At the r²SCAN+rVV10//rev-vdW-DF2 level, the reaction IrH(CO)3* + H* → Ir(CO)3* + H2* on Al/Ir-terminated IrAl(110) (remark: this method puts whole depositions too far uphill) shows a reaction energy with each species adsorbed separately of 0.79 eV.
At the rev-vdW-DF2 level, the reaction Pt(CH3)2(Cp)* → Pt(CH3)2* + (Cp)* on Si-terminated PtSi(011) (axes b < a < c) (remark: this method puts whole depositions too far uphill; a pose with a barely broken bond is lower) shows a reaction energy with each species adsorbed separately of -0.56 eV.
At the rev-vdW-DF2//r²SCAN+rVV10 level, the reaction [C5H7O2]* + Ru(tmm)(CO)3 → [C5H7O2]Ru(tmm)(CO)2* + CO (Ru(tmm)(CO)3 = tricarbonyl(trimethylenemethane)ruthenium) at a full inhibitor layer of acetylacetone (enol) (bound by Hacac → C5H7O2* + ½ H2; 2.7 per nm²), less one molecule per cell, on bare Co(0001) (1.47 nm² cell) (remark: not checked against measurements; other bonds change too) shows a final-state energy with products adsorbed, relative to reactants at infinite separation of -1.19 eV and a net reaction energy with reactants and products at infinite separation of -0.24 eV.
At the r²SCAN+rVV10 level, the reaction O-H* + MoOCl4 → O-MoOCl3* + HCl at a full inhibitor layer of ethanol (bound by EtOH + OH* → C2H5O* + H2O; 5.4 per nm²) on OH-terminated amorphous Al₂O₃ (7.2 OH nm⁻²) (1.11 nm² periodic slab model) (remark: not checked against measurements; one patch of a glass that a learned potential made; the slab has a lower form) shows a final-state energy with products adsorbed, relative to reactants at infinite separation of -0.69 eV.
At the rev-vdW-DF2//r²SCAN+rVV10 level, the reaction SiHSiH3(g) + H* → SiH2(SiH3)* (insertion in a surface bond) at a surface Sn atom next to Ge on H-covered Ge(001)-2×1 (2.56 nm² simulation cell) (remark: not checked against measurements; a structure isn't fully relaxed) shows a ΔE_rxn from the separated reactants to the product of -2.98 eV.
At the r²SCAN+rVV10//rev-vdW-DF2 level, the reaction RuO(EtCp)* → Ru(EtCp)* + O* on Ru(10-11) (remark: this method puts whole depositions too far uphill) shows a reaction energy with each species adsorbed separately of -0.53 eV.
At the optB88-vdW//rev-vdW-DF2 level, the reaction Ti(CH3CH(CH3)O)2(NH)* → Ti(CH3CH(CH3)O)2* + NH* on N/Ti-terminated TiN(100) (remark: this method puts whole depositions too far uphill) shows a reaction energy with each species adsorbed separately of 1.69 eV.
According to r²SCAN+rVV10, the reaction [C2H5O]* + Hf(NMe2)4 → NMe2* + [C2H5O]Hf(NMe2)3 (Hf(NMe2)4 = tetrakis(dimethylamido)hafnium) at a full inhibitor layer of ethanol (bound by EtOH + OH* → C2H5O* + H2O; 3.4 per nm²) on OH-terminated a-MoO₃ (4.1 OH/nm²) as a model for molybdenum native oxide (1.46 nm² periodic slab model) (remark: not checked against measurements; one patch of a glass that a learned potential made) has a final-state energy with products adsorbed, relative to reactants at infinite separation of -2.15 eV and a net reaction energy with reactants and products at infinite separation of -0.58 eV.
At the r²SCAN+rVV10 level, the reaction MoCl5 → MoCl4* + Cl* at a full inhibitor layer of pivalic acid (bound by tBuCOOH → C5H9O* + O* + ½ H2; 2.6 per nm²), less one molecule per cell, on clean Mo(110) (1.54 nm² periodic slab model) (remark: not checked against measurements) shows a final-state energy with products adsorbed, relative to reactants at infinite separation of -5.83 eV.
At the r²SCAN+rVV10 level, the reaction O-H* + HfCl4 → O-HfCl3* + HCl at a full inhibitor layer of (dimethylamino)trimethylsilane (bound by SiMe3(NMe2) + H* → SiC3H9* + C2H7N; 2.0 per nm²), less one molecule per cell, on β-Si₃N₄(0001) with mixed OH/NH termination (6.0 and 6.0 groups per nm², respectively) (1.50 nm² periodic slab model) (remark: not checked against measurements; the slab has a lower form) shows a net reaction energy with reactants and products at infinite separation of -0.23 eV.
According to HSE06-D3(BJ)//r²SCAN+rVV10, the etch step (*Si)2(*SiH)SiF + HF(g) + HF(g) → (*Si)2SiF2 + *SiH2 + HF(g) (HF breaking the Si-Si dimer bond, with a second HF as the proton's relay) on Si(100)-(2×1), with one H on each dimer atom (1.18 nm² cell) (remark: not checked against measurements; other bonds change too) has a reaction energy before product desorption, relative to the separated reactants of 0.20 eV.
At the RPBE//rev-vdW-DF2 level, SiBrI₃* → SiBrI₂* + I* on the Si-terminated NbSi₂(10-12) surface (remark: not checked against measurements) shows a reaction energy with each species adsorbed separately of -1.35 eV.
According to PBE0-D3(BJ) on r²SCAN+rVV10 geometries, the reaction Si-O + H2O → Si-OH + H-O of one molecule with one Si-O bond in Si₃₂P₄O₇₄ supercell representing PSG with Si/P = 8 (at a typical Si–O–Si linkage of 137°, breaking bond 1.62 Å, target Si bonded to 4 O, leaving O to 2 Si) (remark: the same calculation in r2SCAN+rVV10 missed its lab check on reaction energies; the glass is a bond-switching model; includes a lasting rearrangement of the glass) has an energy of reaction from the separated gas molecule and glass, negative when energetically favored of 0.22 eV.
At the RPBE//rev-vdW-DF2 level, the Si₃H₈* + F* -> SiH₃SiH₂SiH₂* + HF* step on the Si-terminated tetragonal WSi₂(112) slab (remark: not checked against measurements) shows a reaction energy with each species adsorbed separately of 0.79 eV.
According to r²SCAN+rVV10, the reaction H* + H* → H2(g) (recombinative desorption) at neighbouring atoms of two dimers in one row (Si-H and Si-H) on Si₀.₇₅Ge₀.₂₅(001) 2×1 surface under H coverage (2.41 nm² simulation cell) (remark: not checked against measurements; one random arrangement of the alloy) has an energy change of reaction, final state = separated products of 2.33 eV, a reaction energy with products still adsorbed of 2.29 eV and a product desorption energy of 0.04 eV.
At the r²SCAN+rVV10 level, the etch step *AlCl + *Cl → AlCl2(g) (the Al is an adatom, and takes Cl from the terrace) on NiAl(110) bearing 1.1 Cl per nm² on the terrace (in-plane supercell area: 0.92 nm2) (remark: not checked against measurements; the open-shell product is less sure) shows a reaction energy with the separated products as the final state of 2.86 eV and an E_des of the gaseous product of 3.19 eV.